formula, case, functional, mean Hf bond length in the bulk-like region of a domain [Å], mean Zr bond length in the bulk-like region of a domain [Å], mean Zr bond length at the domain wall [Å], mean Hf bond length at the domain wall [Å], average Zr bond length at the saddle point of domain-wall motion [Å], average Hf bond length at the saddle point of domain-wall motion [Å]
90° head-to-tail DW on (101) in o-Hf0.5Zr0.5O2 (Pca2_1), "a twin that exchanges a and c, by the operation (c,-b,a), cations ordered in planes that alternate along b", r2SCAN+rVV10, 2.144, 2.160, 2.173, 2.134, 2.171, 2.187